[optB88-vdW] LiAg2 (0001) surface (space group P-3m1), 13.7 Å slab: calculated bandgap = 0.00 eV